Simulation summary

| crystal | symmetry | theory | equilibrium volume at room temperature (r2SCAN + phonons) [Å^3/atom] |
|---|---|---|---|
| Ti₅Si₄ | P4₁2₁2 | r2SCAN, at 300 K with vibrations | 15.24 |